Simulation summary

Compound, Case, Method, Remark, Ground-state Bader charge of Pt [e], q_Bader(Pt) with the core hole (hole charge included) [e]
adsorbate-free Pt (111) facet, "surface Pt atom (bonded to 9 Pt, and to O of the adsorbate; 0.1 Å above the adsorbate-free surface's top heavy atom; one of 3 alike) beside the adsorbed product of the step OH* → O* + H* (earlier: OH is adsorbed alone), surface coverage 0.94 nm⁻²", r²SCAN on r²SCAN+rVV10 geometries, the program warned about the relaxation's electronic state; the product may have lower forms, 0.21, 0.21